First-principles data

## the aqueous cleavage of the Si-N bond of Si(OH)3-N(SiH3)2 (a cluster model of silicon nitride) by water (helped by NH4⁺), 3 further explicit waters, etchant at 1 mol/L, associative path
ωB97M-V/C-PCM//B3LYP-D4 results
remark: this method missed its lab check; the change with temperature is unreliable; ωB97M-V's Si-N barriers are far below those from measured etch rates
log10 of the Eyring rate per bond in s⁻¹ (80 °C, 1 mol/L of etchant): -4.3

## amorphous HfO<sub>2</sub> with 6.7 OH/nm², reaction [C6H6N]* + MoO2Cl2 → Cl* + [C6H6N]MoO2Cl at a full inhibitor layer of aniline (bound by aniline + OH* → C6H6N* + H2O; 4.2 per nm²), less one molecule per cell,, 1.19 nm² surface unit cell
rev-vdW-DF2//r2SCAN+rVV10 results
remark: not checked against measurements; one patch of a glass that a learned potential made
reaction energy (from the separated reactants to the separated products): -0.25 eV

## WSi<sub>2</sub> [I4/mmm, no. 139], W-site Ti (Ti<sub>W</sub>)
PBEsol + defect scattering theory results
remark: not checked against measurements; only the initial slope, as a whole at.% may add far less; may not be converged with the cell's size
residual resistivity in the dilute limit (averaged over directions): 47.5 μΩ cm per at.%

## TiO<sub>2</sub> (brookite, 1 Si in place of Ti per 8 f.u. cell), fully optimized at 0 GPa
DFT-PBEsol results
remark: the same calculation in r2SCAN+rVV10 missed its lab check; these methods wrongly put other TiO2 phases below rutile; the brookite cell's phonons weren't tested
energy relative to the rutile phase: -41.8 meV per formula unit

## gas-phase reaction AlF(OH)2 → Al(OH)2 + F
PBE0-D3(BJ) results
remark: not checked against measurements
bond dissociation enthalpy at 298 K: 627.9 kJ/mol
reaction entropy at 298 K and 1 bar: 133 J/(mol K)

## cubic SrTiO<sub>3</sub>, Sr-site Ni (Ni<sub>Sr</sub>), chemical potentials referenced to the elemental phases
DFT-HSE06 results
remark: a hybrid suits this metal reservoir poorly; not checked against measurements
formation energy with Fermi level in mid gap: 5.25 eV
most stable charge with Fermi level in mid gap: 0.00 e
formation energy with Fermi level at valence band top (charge +2): 3.91 eV
formation energy with Fermi level at valence band top (charge +1): 4.21 eV
formation energy with Fermi level at valence band top (charge 0): 5.25 eV
formation energy with Fermi level at valence band top (charge -1): 8.21 eV

## abstraction reaction TiI₄ + H → TiI₃ + HI in the gas phase
ωB97X-D3(BJ) results
reaction entropy at 298 K and 1 bar: 63.8 J/(mol K)
zero-point contribution to the reaction enthalpy: 11.3 kJ/mol

## aqueous [VO3Cl]²⁻, tetrahedral, singlet
ωB97M-V/SMD//B3LYP-D4 with no outer waters results
Wiberg bond order from V to Cl: 0.56
lowest Wiberg bond order from V to oxo: 1.49
highest Wiberg bond order from V to oxo: 1.50

## gas-phase reaction Al(CH3)2I → Al(CH2)I + CH4
optB88-vdW//PBE0-D3(BJ) results
remark: not checked against measurements
reaction enthalpy at 298 K: 258.4 kJ/mol

## clean Co(0001), full inhibitor layer of acetylacetone (enol) (bound by Hacac → C5H7O2* + ½ H2), supercell area 1.47 nm², surface density 2.7 molecules per nm²
r2SCAN+rVV10 results
mean length of the C-Co bonds to the surface: 2.10 Å
mean length of the O-Co bonds to the surface: 2.06 Å
mean Bader charge of a molecule's largest adsorbed fragment: -1.23 e
change in the cell's dipole moment from the uninhibited surface (positive if its positive end points outward): 1.59 e Å

## wurtzite Al<sub>0.67</sub>Sc<sub>0.33</sub>N:Hf with 12.5% cation-site substitution and 4.17% of cation sites vacant for charge compensation, σ = 0, monodomain, single SQS configuration, Al<sub>24</sub>Sc<sub>16</sub>Hf<sub>6</sub>N<sub>48</sub>
r2SCAN+rVV10 results
remark: not checked against measurements
elastic constant C11: 273 GPa
elastic constant C12: 161 GPa
elastic constant C13: 133 GPa
elastic constant C33: 169 GPa
elastic constant C44: 112 GPa

## TS3 of the aqueous Si(NH<sub>2</sub>)<sub>2</sub>F-NHSiH<sub>3</sub> + HF<sub>2</sub>⁻ reaction (Si–N cleavage, cluster model of SiN_x), no further explicit waters, etchant at 1 mol/L, associative path; at this point: Si-N breaks
ωB97M-V/SMD//B3LYP-D4 results
Si-N Wiberg bond order (bond to the leaving group): 0.08
intrinsic atomic orbital charge on the central Si: 1.92 e
intrinsic atomic orbital charge on the leaving N: -1.04 e

## clean Si(001)-2×1, with its top three layers of Ge, reaction Si2H6(g) → SiH3* + SiH3* (dissociative adsorption; the two halves go to the two atoms of one dimer) at whichever two nearby dimer atoms give the lowest path (bare Ge and bare Ge), 2.36 nm² cell
transition-state theory on RPBE//r2SCAN+rVV10 results
remark: r2SCAN+rVV10 missed its lab check on barriers
log10 of the rate of crossing the barrier in s⁻¹ (from the gas at 1 Torr, per free site, 400 °C): -7.7
log10 of the rate of crossing the barrier in s⁻¹ (from the gas at 1 Torr, per free site, 600 °C): -5.5
log10 of the rate of crossing the barrier in s⁻¹ (from the gas at 1 Torr, per free site, 800 °C): -4.0
log10 of the rate of crossing the barrier in s⁻¹ (from the gas at 1 Torr, per free site, 1000 °C): -3.0

## clean Ru(0001), (benzene)(1,3-cyclohexadiene)ruthenium adsorbed on a full inhibitor layer of acetylacetone (enol) (bound by Hacac → C5H7O2* + ½ H2; 2.5 per nm²), less one molecule per cell,, 1.57 nm² surface unit cell
transition-state theory on optB88-vdW//r2SCAN+rVV10 results
remark: not checked against measurements; with estimated vibrations
Arrhenius activation energy of molecular desorption (250 °C): 0.87 eV
log10 of the rate constant of molecular desorption in s⁻¹ (150 °C): 7.5
log10 of the rate constant of molecular desorption in s⁻¹ (250 °C): 9.5
log10 of the rate constant of molecular desorption in s⁻¹ (350 °C): 10.8

## antipolar orthorhombic (Pbca) ZrO<sub>2</sub> doped with 3.12 cat.% Sr, charge-compensated by oxygen vacancies on 1.56% of the O sites, lattice-matched to the polar phase's (001) plane under 0% biaxial strain, own minimum-energy orientation, cation disorder from a single Zr<sub>31</sub>SrO<sub>63</sub> SQS
HSE06 on r2SCAN+rVV10 geometries results
remark: not checked against measurements
theoretical band gap (counting any defect levels): 5.36 eV

## amorphous Si<sub>3</sub>N<sub>4</sub> with surface densities of 4.3 NH<sub>2</sub> and 4.3 NH per nm², reaction N-H* + RuCpEt(CO)2 → N-Ru(C5H5)(CO)2* + C2H6 (RuCpEt(CO)2 = dicarbonyl(cyclopentadienyl)(ethyl)ruthenium), 1.16 nm² slab cell, gas phase at 10 Pa
transition-state theory on HSE06-D3(BJ)//r2SCAN+rVV10 results
remark: r2SCAN+rVV10 missed its lab check on sticking probabilities; its edge-sharing tetrahedra may be unusually reactive; one patch of a glass that a learned potential made; the slab has a lower form; with estimated vibrations
log10 of the rate constant of the reaction from the adsorbed state in s⁻¹ (250 °C): -10.5

## gaseous Ta(NH2)3, name: triamidotantalum
CCSD(T)//ωB97X-D3(BJ) results
remark: not checked against measurements; spin-contaminated; more diffuse functions might bind the anion more; the ion is at best metastable
adiabatic electron affinity: 0.05 eV
anion vertical detachment energy: 0.25 eV

## the aqueous cleavage of the Si-O bond of SiH2(OH)-OSiH3 (a cluster model of hydrogen silsesquioxane) by HF2⁻, 3 further explicit waters, etchant at 1 mol/L, associative path
r2SCAN-D4/SMD//B3LYP-D4 results
remark: this method missed its lab check
Gibbs energy barrier at 25 °C (largest rise from the reactants or any minimum reached first): 40.1 kJ/mol
log10 of the Eyring rate per bond in s⁻¹ (25 °C, 1 mol/L of etchant): 5.8

## indium zinc oxide (amorphous, 1 In per 5 Zn), In atom (bonded to 5 O; 2.94 Å from the defect) at an O vacancy holding two H (charge +2; as one H on metal and a hydroxyl; the missing O was bonded to 1 In and 3 Zn; nearest metals Zn at 1.9 Å, Zn at 2.2 Å, In at 2.3 Å, Zn at 2.8 Å and Zn at 3.1 Å)
HSE06 on r2SCAN geometries results
remark: such values missed their lab check, which had only other elements; a learned potential made the glass
quadrupole coupling C_Q of ¹¹⁵In: 139 MHz

## the gas-phase dissociative electron attachment e⁻ + MoCp(CO) → Mo(CO)⁻ + Cp
B2GP-PLYP-D3(BJ)//ωB97X-D3(BJ) results
remark: not checked against measurements; a ground state's spin is unsure; spin-contaminated
thermochemical threshold energy at 0 K: 3.79 eV

## monoclinic ZrO<sub>2</sub>, Zr-site Re (Re<sub>Zr</sub>), net spin moment: 1 μB for charge +2, 2 μB for charge +1
DFT-HSE06 results
remark: such values missed their lab check
emission width at 0 K (electron capture at charge +2): 0.56 eV

## low quartz (SiO<sub>2</sub>), complex formed by Si-site P and Si-site B (P<sub>Si</sub>–B<sub>Si</sub>), charge -1, spin 1/2, about C1 symmetry, nucleus: O with 1 B at 1.49 Å and 1 P at 1.60 Å, 1.6 Å from the atom with the most spin
DFT-HSE06 results
remark: this charge is never the stable one
net p spin on the atom (in its PAW sphere): 0.156 electrons

## Al(CH<sub>3</sub>CH(CH<sub>2</sub>)CH<sub>3</sub>)3/Al<sub>3</sub>Sc(111) (Al/Sc-terminated)
RPBE//rev-vdW-DF2 results
remark: the same calculation in rev-vdW-DF2 missed its lab check
adsorption energy (negative if bound): 0.37 eV
formation energy (against Al(s), CH4(g) and H2(g)): 10.02 eV

## vacancy-compensated Lu-doped Pca2₁ ZrO<sub>2</sub>, Lu on 18.8% of cation sites and vacancies on 4.69% of O sites, σ = 0, Zr<sub>26</sub>Lu<sub>6</sub>O<sub>61</sub> SQS (one configuration), monodomain, direction 1 = longest axis, direction 3 = +P defined from the fluorite structure
r2SCAN+rVV10 results
remark: not checked against measurements; the polar phase is strongly distorted
piezoelectric constant e31: 0.47 C/m²
piezoelectric constant e32: -0.75 C/m²
piezoelectric constant e15: 0.20 C/m²
piezoelectric constant e24: 0.56 C/m²

## amorphous SiO2 on amorphous InGaZnO4, model's only O atom bonded to three Ga and one Zn in the amorphous InGaZnO4 in a stack
PBEsol on HSE06 geometries results
remark: atoms' shifts narrowly missed their lab check; one small model of the interface
initial-state O 1s binding-energy shift (relative to the mean line inside the amorphous InGaZnO4): 0.08 eV

## interstitial H in amorphous In-Ga-Zn-O with an In:Ga:Zn atomic ratio of 5:1:3, 168-atom cell, configuration 2, Fermi energy at the conduction band edge, ½H<sub>2</sub> reference
DD-PBE0 results
remark: a learned potential made the glass; not checked against measurements; includes a lasting rearrangement of the glass
formation energy at the most stable site (charge -1, as a hydroxyl beside two trapped electrons): -0.33 eV

## isolated neutral Rb–Y atom pair, energies in the center-of-mass system, collision at zero impact parameter, lowest state found
scalar-relativistic MP2 results
remark: not checked against measurements
distance of closest approach (at 1 eV): 2.788 Å
distance of closest approach (at 3 eV): 2.290 Å
distance of closest approach (at 10 eV): 1.872 Å
distance of closest approach (at 30 eV): 1.538 Å
distance of closest approach (at 100 eV): 1.194 Å
distance of closest approach (at 300 eV): 0.903 Å

## gas-phase dissociation WCp(CO)2(NO) → W(CO)2(NO) + Cp
PBE0-D3(BJ)//ωB97X-D3(BJ) results
remark: not checked against measurements
bond dissociation energy at 0 K: 5.62 eV

## HfO<sub>2</sub>:Zr (50 cat%) in the monoclinic P21/c phase, stress-free, Hf<sub>16</sub>Zr<sub>16</sub>O<sub>64</sub> SQS supercell, one configuration
DFT-PBEsol results
theoretical band gap (counting any defect levels): 3.71 eV

## dissociative (e,2e) reaction of gas-phase RhF<sub>4</sub> leading to neutral RhF<sub>3</sub> and the F⁺ ion
B2GP-PLYP-D3(BJ)//ωB97X-D3(BJ) results
remark: not checked against measurements
thermochemical threshold energy at 0 K: 20.09 eV

## aqueous oxidation of the Si-H bond of Si(OSiH3)3-H (a cluster model of silicon's native oxide) by HOCl, multistep oxidation in 1 M etchant with 3 extra explicit solvent waters
LC-ωPBE-D3(BJ)/SMD//B3LYP-D4 results
remark: this method missed its lab check
Gibbs energy of the reactant complex relative to the separated reactants (25 °C): 34.8 kJ/mol
Gibbs energy of the intermediate relative to the separated reactants (adduct, 25 °C): 76.2 kJ/mol
Gibbs energy of the second transition state relative to the separated reactants (H-O forms, Si-H breaks and O-Cl breaks, 25 °C): 139.7 kJ/mol
Gibbs energy of the product complex relative to the separated reactants (25 °C): -360.2 kJ/mol

## gaseous AsMe2(NHMe)⁺, doublet, cation of: dimethyl(methylamino)arsine
ωB97X-D3(BJ) results
Hirshfeld charge on the As atom: 0.49 e
Hirshfeld charge on each methyl ligand: 0.13 e
Hirshfeld charge on the methylamido ligand: 0.24 e
Hirshfeld spin population on the As atom: 0.46
Hirshfeld spin population on each methyl ligand: 0.09
Hirshfeld spin population on the methylamido ligand: 0.37